Calculated properties

Q: What does r2SCAN give for rhombohedral Zn4GaSbTe4 (space group R3m)?
A: The computed Kane energy at the minimum direct band gap is 8.90 eV.

Q: What does r2SCAN give for rhombohedral Li8TaNb7O24 (space group R3)?
A: The computed Kane energy at the minimum direct band gap is 0.31 eV.